DFT results

r2SCAN+rVV10 gives polar o-HfO2 co-doped on the cation sublattice with Si (6.25%) and Sn (6.25%) (zero external stress, single Hf28Si2Sn2O64 SQS cell, concerted ferroelectric switching by O migration across the cation layers via Pbcm) (remark: this method missed its lab check; the polar phase is strongly distorted; real films switch at far lower fields) a homogeneous-switching coercive field from the path's steepest slope, forward of 21.7 MV/cm and a homogeneous-switching coercive field from the path's steepest slope, backward of 24.4 MV/cm.
r2SCAN on r2SCAN+rVV10 geometries gives a C atom (in C12H31MoN4; bonded to 3 H and N; C-N 1.47 Å; one of 2 alike) of reacted Mo(NtBu)2(NMe2)2 (turned into C12H31MoN4 (with H from the slab, on O)) on Si(100)-(2×1) with one OH and one H coadsorbed on each dimer in a non-alternating arrangement along the row (θ = 0.42 nm⁻²) (remark: the surface is metastable, as it has a lower form; other products may be lower) a ground-state QTAIM charge of C of 0.31 e, a Bader charge of C with the core hole (hole charge included) of -0.81 e, a number of electrons gained by the adsorbate on core-hole formation from Bader analysis, which overestimates the charge transfer of 0.10 and a range of initial-state C 1s core-level shifts among like atoms (max − min) of 0.23 eV.
PBEsol predicts that Mg randomly substituted for Ti in Si2Ti (space group Fddd) (6.2 defects per 100 lattice sites, i.e. 19% of the Ti sublattice) has a typical dNN(Mg–Mg) of 4.24 angstrom, a typical separation of Mg from its nearest Ti neighbour of 3.17 angstrom, a typical separation of Mg from its nearest Si neighbour of 2.61 angstrom, a typical dNN(Ti–Ti) of 3.19 angstrom, a typical separation of Ti from its nearest Si neighbour of 2.53 angstrom and a typical dNN(Si–Si) of 2.50 angstrom.
LDA gives a bilayer of WSiGeN4 (N-Si-N-W-N-Ge-N from the bottom) in AbBcBbA AcCbCcA stacking (sites lettered from the bottom, anions in capitals) (remark: not checked against measurements) an energy of this stacking minus that of AbBcBbA BaAcAaB stacking of 70.04 meV per unit cell, an interlayer spacing d (between the facing atomic planes) of 3.572 angstrom and a potential step (top vacuum minus bottom vacuum) of -972.6 mV.
HSE06 predicts that the complex formed by a Si substitutional on B and a H interstitial defect (Si_B–H_i) in hexagonal BN (lattice parameters fixed at measured values, defect charge +1, total spin 1/2, approximate point group Cs) (remark: this charge is never the stable one) has a total spin-up minus spin-down population of the B atoms of 0.09 electrons, a total spin-up minus spin-down population of the H atoms of 0.02 electrons, a total spin-up minus spin-down population of the N atoms of 0.32 electrons and a total spin-up minus spin-down population of the Si atoms of 0.58 electrons.
rev-vdW-DF2 with HSE06 band edges predicts that a Li substitutional on Zr (LiZr) in ordered Hf0.5Zr0.5O2 (space group P-1) (ordered alloy, chemical potentials referenced to the elemental phases) (remark: an unsure finite-size correction; not checked against measurements) has an energy of defect formation with the Fermi level at the gap centre of 6.75 eV and a preferred defect charge q with the electron chemical potential at mid-gap of -3 e.
r2SCAN ΔSCF gives the O atom (of those within 4 Å) whose 1s level changes most at an O vacancy holding one H (charge -1; with two electrons trapped on metals) in In-Ga-Zn oxide (amorphous, 1:4:1 metal atomic ratio) (remark: not checked against measurements; a learned potential made the glass; some sites may ionize in a larger cell; some sites include a lasting rearrangement of the glass; most sites are probably less stable than at charge +1) a 1σ width of the O 1s core-level shift (CLS) distribution for 26 sites of 0.51 eV.
r²SCAN gives a Ga dangling bond with three N back-bonds and added NH2 near the Si3N4 interface on the polar faces of Al0.25Ga0.75N (0.6 Å from interface 1 on the Al0.25Ga0.75N side, metal-face Al0.25Ga0.75N(0001) in contact with Si3N4) (remark: one site in one model; the defect moves or rebonds away from this site; the site was built around H, so may be tight; a lower structure may be missing; the passivant also bonds to other atoms; its depth differs with its charge; not checked against measurements) a binding energy (positive if bound) relative to a free NH2 radical, Fermi level at the CBM of Al0.25Ga0.75N of 3.55 eV.
ωB97M-V/SMD//B3LYP-D4 gives the third intermediate in the aqueous cleavage of the Si-N bond of SiF2-NH in the ring SiF2NH(SiH2NH) (a cluster model of silicon nitride) by H3PO4 (3 further explicit waters, etchant at 1 mol/L, associative path; at this point: adduct) a Si-N Wiberg bond order (bond to the leaving group) of 0.35, an intrinsic atomic orbital (IAO) charge on the Si center of 1.96 e, an IAO-derived partial atomic charge on the N being displaced of -0.97 e and a new-bond Si–O Wiberg index of 0.81.
r²SCAN predicts that a Ga atom (bonded to 4 O; 1.75 Å from the defect) at an O vacancy (charge +2; the missing O was bonded to 1 In and 2 Ga; nearest metals Ga at 1.7 Å, Ga at 1.8 Å, In at 2.1 Å, Ga at 2.9 Å and Ga at 3.2 Å) in a-InGaO (In:Ga = 1:1) (remark: not checked against measurements; a learned potential made the glass; includes a lasting rearrangement of the glass; without the cell's charged background, about 0.2 eV higher per unit of positive charge; with the core hole its sign may differ) has an initial-state Ga 1s core-level binding energy shift relative to the Ga average in the defect-free film of 0.06 eV and a Ga 1s binding energy shift in the initial-state approximation, relative to the same atom without the defect of 0.04 eV.
PBEsol ΔSCF on HSE06 geometries predicts that an O atom (bonded to 1 Si at 1.67 Å and 2 Hf at 2.11 to 2.30 Å; 5.2 Å from the defect's centre; 3.2 Å into the amorphous HfSiO4 from the interface) at an O vacancy (charge +2; 2.8 Å into the amorphous HfSiO4 from the interface) in a stack of HfSiO4/Si(001) interface (remark: atoms' shifts narrowly missed their lab check; one small model of the interface; a final state kept from drawing electrons into an empty level) has an O 1s core-level shift with respect to the mean binding energy in the interior of a-HfSiO4 without the defect of 0.92 eV, an oxygen 1s chemical shift excluding final-state screening, referred to the average photoemission line inside the amorphous HfSiO4 film without the defect of 1.16 eV and a core-hole screening part of the oxygen 1s XPS peak shift from the mean position inside the defect-free amorphous HfSiO4 layer of -0.24 eV.
r²SCAN gives Al diffusion along the Σ11 (113)[1-10] symmetric tilt grain boundary in fcc Rh (remark: this method missed its lab check) a segregation energy referenced to the solute's lowest-energy site in bulk Rh (negative values favor segregation) of -0.10 eV.
HISS gives a vacancy on the C site near the SiO2-on-4H-SiC(1-100) interface (depth 0.2 Å on the 4H-SiC side of interface 2, 1O+3Si coordination) (remark: one site in one model; the defect moves or rebonds away from this site; includes a wider rearrangement of the stack; the same calculation in HSE06 missed its lab check) a defect effective U parameter centered on charge state +1 of -0.27 eV, a defect effective U parameter centered on charge state 0 of 4.07 eV and a defect effective U parameter centered on charge state -1 of -0.44 eV.
HSE06 ΔSCF on r2SCAN geometries predicts that an O atom (neighbours Zn at 1.93 Å (which has 4 O), Zn at 1.94 Å (4 O), Zn at 1.94 Å (4 O), In at 2.26 Å (6 O)) in a-InZnO (In:Zn = 1:3) (quenched, defect-free, sample ID 5) (remark: not checked against measurements; a learned potential made the glass) has an oxygen 1s core-level binding energy minus its mean value in the film without defects of -0.20 eV.
TASK predicts that Sn replacing Ga near the interface of an amorphous HfO2 layer on amorphous InGa3Zn2O8 (4-coordinated site (all O) in amorphous InGa3Zn2O8, 0.4 Å away from interface 2) (remark: one site in one model; one charge is only metastable; the glass itself may hold the carrier; the same calculation in HSE06 missed its lab check) has a thermodynamic transition level ε(+1/0) relative to the valence band maximum of amorphous InGa3Zn2O8 of 2.92 eV.
PBEsol with a finer k-mesh on r2SCAN+rVV10 geometries predicts that a shorted capacitor of wurtzite Al0.67Sc0.33N (0001) between Ti-ended TiN(111) electrodes (8 cation planes thick, ordered alloy with zigzag chains of the rarer cation, rock-salt TiN strained to fit the film, single domain, with Ga in place of all the outermost cations at its top interface, polarized toward the top interface) (remark: the same calculation in HSE06 missed its lab check; the electrode is strained by up to 5.6%; an interface reacted) has a Φn (P pointing away from the interface) of 0.34 eV, an electron barrier height for polarization directed toward the interface of 0.43 eV, a Schottky barrier for holes ΦBp (P away from the contact) of 2.40 eV and a p-type SBH (polarization into the interface) of 2.31 eV.